Calculated properties

Task: estimate the MACE-MPA-0+D3(BJ) (machine-learned potential) result for a two-dimensional crystal of Hf2S2SeTe.
Answer: mixing enthalpy ΔH_mix with respect to HfSSe and HfSTe in the same 2D structure 2.211 meV atom⁻¹

Q: What does MACE-MPA-0+D3(BJ) (machine-learned potential) give for a two-dimensional crystal of Hf4S4SeTe3?
A: The mixing enthalpy ΔH_mix with respect to HfSSe and HfSTe in the same 2D structure is 0.493 meV atom⁻¹.